crystal	symmetry	method	energy above hull [meV/atom]	cohesive energy [eV/atom]	density [g/cm³]
C₂H₂N₄O₁₂	P2₁/c	r2SCAN+rVV10	375	4.01	2.10